r2SCAN+rVV10 predicts that tetragonal (P42/nmc) ZrO2 with N on 3.12% of the anion sites and F on 3.12% of the anion sites (fully relaxed Zr32O60N2F2 supercell) has an effective coordination number of F of 2.5 and a mean bond distance of F to its bonded neighbours of 2.214 Å. RPBE gives carbon displaced off-center from the aluminum lattice site in Al2Sc [#227] (remark: not checked against measurements) a ΔE_f relative to the most stable C site (Al-rich limit set by E_f = 0 for a native defect) of 1.49 eV, a ΔE_f relative to the most stable C site (Sc-rich limit set by E_f = 0 for a native defect) of 0.57 eV and an E_f − E_f,min for C sites at mid-range chemical potentials of 1.03 eV.